Calculated properties

According to LAK on r²SCAN geometries, an O atom (bonded to 2 In and 1 Ga; 3.88 Å from the defect) at an O vacancy (charge 0; the missing O was bonded to 3 Ga; nearest metals Ga at 1.4 Å, Ga at 1.9 Å, Ga at 2.3 Å, In at 3.4 Å and Ga at 3.7 Å) in amorphous In-Ga-O with In:Ga = 1:1 (remark: such values missed their lab check; a learned potential made the glass) has an electric quadrupole coupling constant C_Q of the O-17 nucleus of 5.73 MHz.